Simulation summary

crystal, space group, system, method, remark, result
intermetallic Pd2CuZn, #123, -, r2SCAN, -, EFG tensor eigenvalue V_zz for Pd -0.06 ×10²¹ V/m²; electric field gradient asymmetry η at the palladium nucleus 0.00; absolute value of eQV_zz/h at the palladium nucleus 0.982 MHz; highest-frequency Pd NQR line 0.295 MHz; EFG tensor eigenvalue V_zz for Cu 0.67 ×10²¹ V/m²; electric field gradient asymmetry η at the copper nucleus 0.00
ZnMo8O10 (zinc molybdenum oxide), #80, -, HSE06, -, maximum absolute site-projected moment within Mo spheres 1.07 μB
K3Bi2ScS6 (potassium bismuth scandium sulfide), #12, -, HSE06, -, calculated lowest direct bandgap 2.66 eV; calculated electronic band gap E_g with SOC included 2.05 eV; calculated E_g^dir (with SOC) 2.09 eV
intermetallic Ag5Zn2Ga4, #12, -, r2SCAN, -, density of electronic states at ε_F 0.25 per eV per atom
intermetallic Co2ZrIn, #225, -, r²SCAN + SOC, -, orbital moment per Co atom (M ∥ c) 0.053 μB; Co orbital moment for magnetization along the a axis 0.058 μB
CaYMn2O6 (calcium yttrium manganese oxide), #31, -, r²SCAN+U, -, density of electronic states at ε_F 0.15 per eV per atom
Sr2FeSbO6, #225, -, HSE06, -, maximum absolute site-projected moment within Fe spheres 4.04 μB
brownmillerite Sr2MnGaO5, -, -, r²SCAN+U, -, absolute value of eQV_zz/h at the manganese nucleus 5.85 MHz; highest-frequency Mn NQR line 1.75 MHz; EFG tensor eigenvalue V_zz for Ga -8.69 ×10²¹ V/m²; electric field gradient asymmetry η at the gallium nucleus 0.30; absolute value of eQV_zz/h at the gallium nucleus 35.9 MHz; highest-frequency Ga NQR line 18.2 MHz
SrMg6Cu2, P4/mmm, -, r2SCAN, -, volume per atom 22.3 Å^3/atom
Ce2PuN3, Immm, -, r2SCAN, -, magnetic moment per atom 0.00 μB/atom
intermetallic HfTiMoCu, #216, -, r2SCAN, -, Fermi-level DOS including spin-orbit effects 0.74 per eV per atom
YH2Br, #166, -, r²SCAN+rVV10, -, m_e* (∥ ab) 0.77 mₑ; effective mass of electrons along the crystallographic c axis 1.0 mₑ
Cs2VIBr5, #107, -, r²SCAN+U+rVV10, -, calculated E_g 0.34 eV
Li3MnFeO6 (lithium manganese iron oxide), #5, -, r²SCAN+U, -, shortest Fe–O distance 1.85 Å; shortest Mn–O distance 1.88 Å; shortest Li–O distance 1.97 Å
intermetallic La3Pd4Ga4, #71, -, r2SCAN, -, partial DOS of La 5d states at E_F per eV and La atom 0.88; partial DOS of La 4f states at E_F per eV and La atom 0.10; partial DOS of Pd 4d states at E_F per eV and Pd atom 0.29; partial DOS of Ga 4s states at E_F per eV and Ga atom 0.037; partial DOS of Ga 4p states at E_F per eV and Ga atom 0.69
Ag5ZnAl, Cmcm, -, r2SCAN, -, hyperbolic spectral bandwidth Δ(ħω) 0.00 eV; mean interband ε″ (800–2500 nm) 42
Y2Cu6Zn, P-3m1, -, r2SCAN, -, density of electronic states at ε_F 0.49 per eV per atom
Pd7ZnSb2Te2, I4/mmm, -, r2SCAN, -, ⟨q_Bader⟩(Pd) -0.25 e; ⟨q_Bader⟩(Zn) 0.54 e; ⟨q_Bader⟩(Sb) 0.55 e; ⟨q_Bader⟩(Te) 0.07 e
Remeika phase Nd3Co4Sn13, #223, -, r2SCAN, "metallic, and in good metals electrons carry most of the heat", Pugh ratio (K/G) 1.82; v_l 4.27 km/s; v_t 2.40 km/s; average sound speed v_avg 2.67 km/s; Debye temp. 284 K; minimum lattice thermal conductivity κ_min 0.64 W/m·K
Ni5PdSe8, F-43m, -, r2SCAN, -, local magnetic moment on Pd -0.09 μB
C5H11Cl2NO2PtS, #1, -, r²SCAN+rVV10, -, ⟨q_Bader⟩(N) -1.05 e; ⟨q_Bader⟩(H) 0.20 e; ⟨q_Bader⟩(Pt) 0.51 e; ⟨q_Bader⟩(C) 0.35 e; ⟨q_Bader⟩(O) -1.24 e; ⟨q_Bader⟩(S) 0.18 e
BaSr2MgSi2O8, #164, -, HSE06, -, calculated lowest direct bandgap 6.84 eV; calculated electronic band gap E_g with SOC included 6.66 eV
ordered ZrFeRhGa0.5Al0.5, #115, -, r2SCAN, -, ⟨q_Bader⟩(Zr) 1.50 e; ⟨q_Bader⟩(Fe) -0.39 e; ⟨q_Bader⟩(Rh) -1.72 e; ⟨q_Bader⟩(Ga) -0.11 e; ⟨q_Bader⟩(Al) 1.34 e
TiNbGe2Sb2, #99, 121Sb Mössbauer spectroscopy, r2SCAN, -, mean isomer shift δ with respect to InSb 0.33 mm/s
HoSe2, P4/nmm, -, r2SCAN, -, ⟨q_Bader⟩(Ho) 1.89 e; ⟨q_Bader⟩(Se) -0.94 e
Zr4N (zirconium nitride), #221, -, r2SCAN, -, avg. Bader vol. (Zr) 20.6 Å³; avg. Bader vol. (N) 12.6 Å³
Sr6In2P (strontium indium phosphide), #14, -, r2SCAN, -, μ_0M_s 0.028 T; spin polarization at E_F 66 %
intermetallic La2Mg16Zn, #160, -, r2SCAN, -, avg. Bader vol. (La) 30.5 Å³; avg. Bader vol. (Mg) 14.8 Å³; avg. Bader vol. (Zn) 36.6 Å³
Hf4MnN2 (hafnium manganese nitride), #63, -, r2SCAN, -, mean Mn spin magnetic moment including the spin polarization it induces 1.75 μB
SrNpIrO6 (strontium neptunium iridium oxide), #163, -, r²SCAN+U, -, volume per atom 15.0 Å^3/atom
Fr2TlPdF6 (francium thallium palladium fluoride), #225, -, r2SCAN, -, largest local spin moment inside an integration sphere 0.61 μB
intermetallic Sc5TiRh6, #65, -, r2SCAN, -, interband contribution to ε_2 at 0.5 eV 57; interband contribution to ε_2 at 0.75 eV 40; interband contribution to ε_2 at 1 eV 35; interband contribution to ε_2 at 1.25 eV 25; interband contribution to ε_2 at 1.5 eV 19; interband contribution to ε_2 at 2 eV 12